Simulation summary

[r²SCAN] Ba3Ga4O9 in P-1, (100) surface plane: ionization potential (IP) = 4.8 eV
[r2SCAN+U] NiGeTeO6 in P4_2nm, (110) surface plane: ionization potential (IP) = 7.2 eV
[r²SCAN] CuCdGaS3 in C222_1, (011) surface plane: ionization potential (IP) = 5.5 eV
[r²SCAN] α-quartz-type GaAsO4 in P3_121, (01-12) surface plane: ionization potential (IP) = 8.2 eV